* LaYSbO2 in I4mm, No. 107, N_O, 1 of 10 replaced: PBEsol near-Fermi-level density of states (DOS, window half-width ≈ 0.4 eV) 0.183 states/eV per atom
* Co2PtAl4 in C2/m, No. 12: HSE06 near-Fermi-level density of states (DOS, window half-width ≈ 0.4 eV) 0.298 states/eV per atom
* fcc Ir in Fm-3m, Cr substituting for Ir, 1 in 27: HSE06 near-Fermi-level density of states (DOS, window half-width ≈ 0.4 eV) 0.602 states/eV per atom
* W3ReSe7Te in Pm, No. 6, P_Se (site 1 of 7), 7.14% P doping: rVV10 near-Fermi-level density of states (DOS, window half-width ≈ 0.4 eV) 0.228 states/eV per atom
* D024 TiPt3: r²SCAN+SOC near-Fermi-level density of states (DOS, window half-width ≈ 0.4 eV) 0.502 states/eV per atom
* Pt5Al in P-62m, No. 189: PBEsol near-Fermi-level density of states (DOS, window half-width ≈ 0.4 eV) 0.946 states/eV per atom
* Ba2Mg4Sn3Sb in P-4m2, neutral Sb vacancy, 40-atom cell: HSE06 near-Fermi-level density of states (DOS, window half-width ≈ 0.4 eV) 0.186 states/eV per atom
* MgLaCuZn in F-43m, No. 216: LDA near-Fermi-level density of states (DOS, window half-width ≈ 0.4 eV) 0.563 states/eV per atom
* NiHfP2 in P4/nmm, No. 129, neutral C_i, 32-atom simulation cell: LDA (remark: doubtful: the average over energy may be far from the value at the Fermi level itself, and can even change the other way) near-Fermi-level density of states (DOS, window half-width ≈ 0.4 eV) 0.407 states/eV per atom
* As8Te3 in C2/m, neutral As vacancy (site 4 of 4), 33-atom cell: rMS-RPBEl (remark: doubtful: the average over energy may be far from the value at the Fermi level itself, and can even change the other way) near-Fermi-level density of states (DOS, window half-width ≈ 0.4 eV) 0.285 states/eV per atom
* Hf4Zr2C3O2 in C2, No. 5: HSE06 near-Fermi-level density of states (DOS, window half-width ≈ 0.4 eV) 0.229 states/eV per atom, energy of mixing ΔE_mix (reference states: Zr6C3O2 and Hf6C3O2, both in space group C2/m) -3.429 meV per atom
* Y8CTe3S3 in R-3m, neutral H interstitial, 30-atom cell: HSE12s near-Fermi-level density of states (DOS, window half-width ≈ 0.4 eV) 0.343 states/eV per atom